formula; space group; system; functional; remark; result
In1 Pd3 Si4; R3̄m; -; r2SCAN; -; "ρ 7.35 g/cm3; E_compound − E_competing phases 236 meV per atom; cohesive energy 4.35 eV per atom; total density of states (TDOS) at E_F 0.32 per eV per atom"
VWSi2; Pm; -; PBEsol; -; theoretical VBM–CBM gap 0.0 eV
Ta1 Ti4; P1̄; -; r2SCAN; -; ΔE_f 0.1 eV per atom
As3 Cr2 Y1; I4/mmm; -; r2SCAN+rVV10; -; "ρ 4.76 g/cm3; E_compound − E_competing phases 441 meV per atom; cohesive energy 3.95 eV per atom; total density of states (TDOS) at E_F 0.21 per eV per atom"
Mn1 Te2 Y6; P6̄2m; (101̄0) surface plane; r2SCAN; -; surface energy per unit area 0.7 J m⁻²
Ag1 Ni3 Pd5; I4mm; (8 0 1) surface plane; r2SCAN; -; surface energy per unit area 1.5 J m⁻²
Co3 Cr4 Lu1 O12; Im3̄; (1 1 0) surface plane; r2SCAN; may be polar; surface energy per unit area 1.6 J m⁻²
Sr2CrRuO6; Fm-3m; -; r2SCAN; -; "ρ 6.01 g/cm3; cohesive energy 5.45 eV per atom"
Zn2SnSb2Te; R3m; -; r2SCAN+rVV10; -; magnetic moment 0.0 Bohr magnetons per atom
distorted antiperovskite Ca₃AsN; -; -; diffusion Monte Carlo on cohesion (with LDA's fixed nodes); -; DMC atomization energy per atom 3.84 eV per atom
Fe2 Li1 Nb1 P2; P4/nmm; double counting: fixed, bands: r2scan, kelvin: 600; r2SCAN+DMFT at 600 K with a fixed double counting, paramagnetic; -; "DMFT-calculated electronic gap of the paramagnet 0.0 eV; largest PM-state long-lived site magnetic moment along one axis calculated with DMFT 1.08 μB; maximum instantaneous local moment along a single axis (DMFT) 1.96 μB"
Li1 O4 V3; P4₁22; -; r2SCAN+U; -; "current spin polarization P (maximized over direction) 0.00 %; max. AM spin splitting 0.00 eV; mean altermagnetic band splitting 0.000 eV; energy of the lowest non-altermagnetic order relative to the lowest altermagnetic order -6.1 meV per magnetic atom"